DFT results

[HSE06] monoclinic Li2Zn2AsP [Cm], -1.2% uniaxial strain along [100]: theoretical smallest direct gap = 1.660 eV